First-principles data

Task: estimate the DFT-r2SCAN result for Pb replacing As (next to 3 Hf and 3 Ta) in Ta<sub>3</sub>HfC<sub>2</sub>As<sub>2</sub> (P3m1, trigonal) (on 1 of 8 sublattice sites).
Answer: electronic DOS in a window of about ±0.4 eV centered on the Fermi energy 0.254 states/eV per atom

Q: What does r2SCAN+D3(BJ) give for I replacing S (site 3 of 8) in NbSn<sub>3</sub>S<sub>8</sub> (niobium tin sulfide) (P3m1, trigonal) (on 1 of 24 sublattice sites)?
A: The electronic DOS in a window of about ±0.4 eV centered on the Fermi energy is 0.284 states/eV per atom.

Task: estimate the DFT-HSE06 result for neutral antisite Mo on the Hf sublattice in intermetallic HfTiMoCu (P4mm, tetragonal) (32 atoms per supercell).
Answer: electronic DOS in a window of about ±0.4 eV centered on the Fermi energy 0.707 states/eV per atom

Q: What does r2SCAN-L give for neutral antisite Si on the Ni sublattice in Ti<sub>2</sub>CoNi<sub>2</sub>Si<sub>4</sub> (titanium cobalt nickel silicide) (P-3m1, trigonal) (36 atoms per supercell)?
A: The electronic DOS in a window of about ±0.4 eV centered on the Fermi energy is 0.351 states/eV per atom.

Q: What does DFT-PBEsol give for the neutral Fe vacancy in intermetallic Fe<sub>2</sub>Ni<sub>7</sub> (P-31m, trigonal) (27 atoms per supercell)?
A: The electronic DOS in a window of about ±0.4 eV centered on the Fermi energy is 1.150 states/eV per atom, the electron spin polarization in an energy window around E<sub>F</sub> is -56.50 % and the maximum site-projected spin moment is 2.796 μ_B.

Task: estimate the HSE12 result for a neutral Ni vacancy in Rh3Ni2 (I4/mmm) (25-atom cell) (remark: doubtful: the cells may be in different spin or electronic states, so their differences needn't come from the stated change).
Answer: electronic DOS in a window of about ±0.4 eV centered on the Fermi energy 0.786 states/eV per atom

Q: What does r2SCAN+rVV10 give for Li replacing Ti (3-fold site) in ε-titanium monoxide (on 1 of 18 sublattice sites)?
A: The electronic DOS in a window of about ±0.4 eV centered on the Fermi energy is 0.231 states/eV per atom.

Q: What does r2SCAN+SOC give for Sr<sub>2</sub>Ag<sub>2</sub>PBi (P3m1, trigonal)?
A: The electronic DOS in a window of about ±0.4 eV centered on the Fermi energy is 0.107 states/eV per atom.

Q: What does vdW-DF2 give for La3Ni2N3Sb2 (I4/mmm)?
A: The electronic DOS in a window of about ±0.4 eV centered on the Fermi energy is 0.299 states/eV per atom.

Q: What does optB88-vdW give for Ru<sub>3</sub>Co<sub>3</sub>Ge<sub>2</sub>Si (P-62m, hexagonal)?
A: The electronic DOS in a window of about ±0.4 eV centered on the Fermi energy is 1.159 states/eV per atom, the electron spin polarization in an energy window around E<sub>F</sub> is -44.46 % and the maximum site-projected spin moment is 1.386 μ_B.

Task: estimate the DFT (LDA) result for Re replacing Ti in A15 IrTi<sub>3</sub> (Pm-3n, cubic) (on 1 of 24 sublattice sites).
Answer: electronic DOS in a window of about ±0.4 eV centered on the Fermi energy 1.267 states/eV per atom

Task: estimate the r2SCAN+rVV10 result for Zr replacing vanadium (next to 8 V) in intermetallic V<sub>7</sub>Co (Im-3m, cubic) (on 1 of 28 sublattice sites).
Answer: electronic DOS in a window of about ±0.4 eV centered on the Fermi energy 1.236 states/eV per atom

Q: What does r2SCAN+SOC give for VHfNbC<sub>3</sub> (vanadium hafnium niobium carbide) (P3m1, trigonal)?
A: The electronic DOS in a window of about ±0.4 eV centered on the Fermi energy is 0.316 states/eV per atom.

Task: estimate the DFT-r2SCAN result for intermetallic Cu<sub>3</sub>In<sub>7</sub> (Im-3m, cubic).
Answer: electronic DOS in a window of about ±0.4 eV centered on the Fermi energy 0.374 states/eV per atom

Q: What does vdW-DF-C09 give for VMoIr10 (Imm2)?
A: The electronic DOS in a window of about ±0.4 eV centered on the Fermi energy is 0.854 states/eV per atom.

Q: What does DFT-PBEsol give for a chlorine-for-oxygen substitution (site 1 of 2) in Mn2FeMoO6 (R3, no. 146) (1/24 substitution) (remark: doubtful)?
A: The electronic DOS in a window of about ±0.4 eV centered on the Fermi energy is 0.577 states/eV per atom, the electron spin polarization in an energy window around E<sub>F</sub> is -36.39 %, the total spin magnetic moment of the cell is 40.43 μ_B and the maximum site-projected spin moment is 3.664 μ_B.

Q: What does HSEsol give for Bi substituting for Ru in RuN2 (Pnnm) (1 in 8)?
A: The electronic DOS in a window of about ±0.4 eV centered on the Fermi energy is 0.215 states/eV per atom.

Task: estimate the DFT (LDA) result for Au replacing Ni (12-fold site) in intermetallic LaNi<sub>6</sub>Cu<sub>6</sub> (C2/m, monoclinic) (on 1 of 12 sublattice sites).
Answer: electronic DOS in a window of about ±0.4 eV centered on the Fermi energy 0.768 states/eV per atom

Task: estimate the r2SCAN+SOC result for W replacing Ti in Ti<sub>6</sub>N (titanium nitride) (C2/m, monoclinic) (on 1 of 24 sublattice sites).
Answer: electronic DOS in a window of about ±0.4 eV centered on the Fermi energy 0.836 states/eV per atom

Q: What does DFT-PBEsol give for neutral antisite Se on the Cr sublattice (site 2 of 2) in Cr<sub>3</sub>Se<sub>4</sub> (chromium selenide) (P-1, triclinic) (28 atoms per supercell)?
A: The electronic DOS in a window of about ±0.4 eV centered on the Fermi energy is 0.491 states/eV per atom, the electron spin polarization in an energy window around E<sub>F</sub> is 5.43 %, the total spin magnetic moment of the cell is 2.986 μ_B and the maximum site-projected spin moment is 2.620 μ_B.

Q: What does DFT-r2SCAN give for TaNb<sub>2</sub>C<sub>3</sub> (tantalum niobium carbide) (C2/m, monoclinic)?
A: The electronic DOS in a window of about ±0.4 eV centered on the Fermi energy is 0.328 states/eV per atom.

Task: estimate the vdW-DF2 result for Sn<sub>4</sub>As<sub>3</sub>S (Cmmm, orthorhombic) (remark: doubtful: the cell's symmetry or starting geometry may have kept it from a lower structure).
Answer: electronic DOS in a window of about ±0.4 eV centered on the Fermi energy 0.427 states/eV per atom

Q: What does DFT-PBEsol give for Cl replacing O in CuSO<sub>4</sub> (copper sulfate) (P-42c, tetragonal) (on 1 of 16 sublattice sites)?
A: The electronic DOS in a window of about ±0.4 eV centered on the Fermi energy is 0.376 states/eV per atom, the electron spin polarization in an energy window around E<sub>F</sub> is -30.03 %, the total spin magnetic moment of the cell is 0.998 μ_B and the maximum site-projected spin moment is 0.471 μ_B.

Q: What does rMS-RPBEl give for a neutral Rh-on-W antisite in Mg3WRh4 (I4/mmm) (32-atom cell)?
A: The electronic DOS in a window of about ±0.4 eV centered on the Fermi energy is 0.422 states/eV per atom.